{"formula": "CsTlZn₂Sb₂ (cesium thallium zinc antimonide)", "sg": "P3̄m1", "case": "(112̄0) surface, 11.3 Å slab", "xc": "HISS", "electron affinity [eV]": 3.0}